Simulation summary

DFT-HSE06 run on beta-Ga2O3 (C2/m), Sn(Ga)–Vac(O) complex (remark: Sn_Ga–v_O(+2) is lower with its parts further apart) finished: metastable charge-state transition level (+/2+) referenced to the VBM = 1.25 eV, metastable charge-state transition level (+/2+) under the CBM = 2.94 eV
DFT-r2SCAN run on chalcopyrite Ga0.5Al0.5N finished: largest linear electro-optic coefficient = 0.30 pm/V, maximum n³r = 3.14 pm/V, max. EO figure of merit n³r/εr (εr parallel to the field) = 0.35 pm/V
r²SCAN+SOC run on Bi2SiO5 (C2/c), holes (remark: The holes are so heavy that they may hop rather than move in bands, which the calculation assumes) finished: highest power factor normalised by the relaxation time at 300 K = 12 ×10¹⁰ W/(m K² s), highest power factor normalised by the relaxation time at 600 K = 16 ×10¹⁰ W/(m K² s), highest power factor normalised by the relaxation time at 900 K = 16 ×10¹⁰ W/(m K² s)
DFT-r2SCAN run on TaNb2Au (P4mm), 197Au Mössbauer spectrum finished: nuclear quadrupole splitting of Au = -2.00 mm/s, EFG Vzz (Au) = -18.9 ×10²¹ V/m², EFG asymmetry parameter η at the Au site = 0.00